Simulation summary

When TaCl5 on an initially clean (110) surface of RuAl (undissociated, 1.00 molecules/nm²) is calculated with r²SCAN+rVV10 (remark: at best metastable, as a reacted form is lower in r2SCAN+rVV10), the shortest bond from adsorbate Ta to surface Al is 2.62 Å, the shortest bond from adsorbate Cl to surface Ru is 2.40 Å and the largest change in Ta-Cl bond length on adsorption is 0.156 Å.

We ran rev-vdW-DF2 on TaCp(CO) adsorbed on Al-terminated Al3Ta(110) and found that its shortest bond from adsorbate Ta to surface Al is 2.68 Å, its shortest bond from adsorbate Ta to surface Ta is 3.28 Å, its shortest bond from adsorbate C to surface Al is 2.12 Å, its shortest bond from adsorbate C to surface Ta is 2.30 Å, its shortest bond from adsorbate O to surface Al is 1.83 Å and its longest Ta-C bond length within the adsorbate is 2.41 Å.